Compound & Space group & Case & Method & Remark & Result \\
\hline
reaction star-C4* → CCC* + C* on Al/Sc-terminated Al3Sc(111) & - & star-C4: three bare carbon atoms around a fourth & r²SCAN+rVV10//rev-vdW-DF2 & not checked against measurements; an adsorbed atom has sunk below the surface & energy change of the surface reaction, each species adsorbed on its own -0.30 eV \\
RhAl (rhodium aluminide) & Pm$\bar{3}$m & randomly placed Rh vacancies, 2.8 per 100 lattice sites, or 6% of the Rh sites, atoms at rest, averaged over directions & PBEsol + Kubo-Greenwood & not checked against measurements; the extrapolation to zero broadening is over 20% unsure & ρ$_{res}$ 35.4 μΩ-cm; ρ$_{res}$/c (c = defect concentration) 13 μΩ cm per % of sites \\
Nb (niobium) & Im$\bar{3}$m & in shear on (112) along [-1-11], other stresses relaxed & GGA-PBEsol & - & true shear stress τ at γ = 1.4% 0.46 GPa; true shear stress τ at γ = 2.4% 0.64 GPa; true shear stress τ at γ = 3% 0.69 GPa; true shear stress τ at γ = 3.5% 0.74 GPa; true shear stress τ at γ = 7% 2.18 GPa; true shear stress τ at γ = 10.5% 3.99 GPa \\
bare W(110) & - & SiH2I2 adsorbed, 1.13 nm² cell & r²SCAN+rVV10 & a lower, reacted state exists & shortest silicon–tungsten distance, from the molecule to the surface 2.47 Å; shortest hydrogen–tungsten distance, from the molecule to the surface 1.85 Å; shortest iodine–tungsten distance, from the molecule to the surface 2.98 Å; maximum fractional increase in the molecule's Si-H bond length upon adsorption 15 %; sum of the Bader net atomic charges over the adsorbed molecule -0.83 e \\
clean rhodium (111) surface & - & reaction Ru(dmbd)(CO)3 → Ru(dmbd)(CO)2* + CO* (dissociative adsorption; dmbd = 2,3-dimethylbutadiene), 0.99 nm² cell & r²SCAN+rVV10 & not checked against measurements; r2SCAN+rVV10's magnetism here may be an artefact & precursor-state adsorption energy before reaction (negative = bound) -3.51 eV; energy of the product relative to the separated reactants -3.98 eV; energy of the product at the best site found, relative to the separated reactants -4.58 eV \\
dissociative electron ionisation of an isolated TaFCl$_{3}$ molecule into TaCl$_{3}$⁺, atomic fluorine and 2 outgoing electrons & - & - & CCSD(T)//ωB97X-D3(BJ) & not checked against measurements & minimum energy thermochemically required for the reaction at 0 K 13.39 eV \\
gas-phase dissociation SnMe(OH)⁺ → SnMe + OH⁺ & - & - & ωB97M-V//ωB97X-D3(BJ) & not checked against measurements & dissociation energy (T = 0 K) 8.66 eV \\
corundum (alumina) & - & C$_\text{Al}$–H$_\text{i}$, charge +1, spin 1/2, about C1 symmetry, nucleus: Al with 6 O at 1.76 to 2.17 Å, 3.14 Å from the atom with the most spin & HSE06 & this charge is never the stable one; the isotropic part lacks core polarization & principal ²⁷Al hyperfine coupling of smallest magnitude 12.1 MHz; intermediate-magnitude principal component of A(²⁷Al) 12.3 MHz; largest-magnitude principal value of the ²⁷Al hyperfine tensor 16.5 MHz \\
freestanding (101)-oriented Hf$_{0.5}$Zr$_{0.5}$O$_{2}$ thin film 8 cation layers thick, cut from the ferroelectric orthorhombic Pca2_1 phase & - & polar axis c, Hf and Zr in alternate planes, with 1 × (O replaced by NH) on each face per 37 Å² cell & r²SCAN+rVV10 & not checked against measurements; includes the effect of the field from its faces' net charge & excess normal force per unit width per face along the 5.04 Å cell edge (positive in tension) -3.27 N/m; surface excess stress per side of the slab, at right angles to the 5.04 Å cell axis (negative if compressive) 1.65 N/m; absolute excess shear stress per surface along the 5.04 Å lattice vector 0.35 N/m \\
YCd$_{3}$ & Fm$\bar{3}$m & r2SCAN structure & r²SCAN & - & ballistic conductance per unit area across the (001) plane 0.452 ×10¹⁵ S/m²; ballistic conductance per unit area across the (110) plane 0.480 ×10¹⁵ S/m²; ballistic conductance per unit area across the (111) plane 0.515 ×10¹⁵ S/m² \\
gas-phase dissociative ionization e⁻ + Ru(CO)4(SMe2) → Ru(CO)4⁺ + Me2S + 2 e⁻ & - & - & ωB97M-V//ωB97X-D3(BJ) & not checked against measurements; far from the other functionals & minimum energy thermochemically required for the reaction at 0 K 8.20 eV \\
amorphous HfO$_{2}$ film with TiN(001) top and bottom electrodes and 5.2 × 10¹⁴ cm⁻² of extra oxygen & - & O atom (bonded to 1 Mg at 1.91 Å and 2 Hf at 2.00 to 2.04 Å; bonded to the added Mg; 4.2 Å into the amorphous HfO2 from the electrode's outer plane) at Mg on Hf's site (3.1 Å into the amorphous HfO2 from the electrode's outer plane) in a stack & LAK ΔSCF on r²SCAN geometries & atoms' shifts narrowly missed their lab check; one small model of the interface; the stack has a lower, rebuilt form & O 1s CLS vs. the same atom with the defect absent -0.45 eV \\
AuSb2 & Pa-3 & r2SCAN structure & LAK & - & Fermi velocity averaged over the Fermi surface 8.05 ×10⁵ m/s \\
4H-SiC(0001), with one H on each top Si atom, after adsorbing 4.1 H per nm² & - & removal of one surface atom as CH4(g), 0.98 nm² cell & rev-vdW-DF2//r²SCAN+rVV10 & not checked against measurements; a rebuilt layer, which a real surface needn't reach; an upper bound; on the hexagonally stacked one of this polytype's two terraces & energy required for removal at the least strongly held site found, any ligands being taken from the surface 1.62 eV \\
O vacancy near the interface of SiO$_{2}$ on Si$_{0.75}$Ge$_{0.25}$(001) at the in-plane lattice constant of Si & - & 0.2 Å into the Si0.75Ge0.25 from interface 2, at a site bonded to 2 Si, Fermi level at the VBM of Si0.75Ge0.25, against O2 molecules & HISS & one site in one model; a charge may be bound only by the small cell; not checked against measurements & E$_{f}$ (q = +1) 6.55 eV \\
coherent epitaxial Al layer on a one-monolayer-thick MoS$_{2}$ sheet & - & 2 monolayers & r²SCAN+rVV10 & - & work function 4.25 eV; min. distance, first deposited layer to substrate sulfur atoms 2.41 Å; Bader partial charge per atom in the first layer 0.31 e; absolute Hirshfeld spin moment per atom of the top layer 0.00 μ_B \\